First-principles data

According to RPBE//rev-vdW-DF2, the reaction SiHN(C(CH3)(NCH3))(CH3)* → Me-amd* + SiH* on Ru(0001) (Me-amd: N,N'-dimethylacetamidinate) has an activation energy (E_a) relative to the adsorbed reactant state of 0.08 eV.
At the optB88-vdW//rev-vdW-DF2 level, the reaction Ir(EtCp)(cod)* → Ir(cyclo[CCH2CH2CHCHCH2CH2CH])(EtCp)* + H* on Ir(111) precovered with 0.6 (EtCp) per nm² (1.61 nm² cell, cod: 1,5-cyclooctadiene) (remark: the same calculation in rev-vdW-DF2 missed its lab check on clean surfaces' barriers) shows an activation energy (E_a) relative to the adsorbed reactant state of 0.66 eV.
According to optB88-vdW//rev-vdW-DF2, the reaction CH2C(O)CHCHCHCH* → CH2C(O)CHCCHCH* + H* on Rh(111) (remark: the same calculation in rev-vdW-DF2 missed its lab check) has an activation energy (E_a) relative to the adsorbed reactant state of 0.58 eV.
According to rev-vdW-DF2, the dissociation of adsorbed cyclo[C(CH2CH3)(SiH)CHCHCHCH] into adsorbed EtCp and SiH on the Ni-terminated δ-Ni2Si(100) surface (lattice parameters b < a < c) (remark: this method missed its lab check) has an activation energy (E_a) relative to the adsorbed reactant state of 0.69 eV.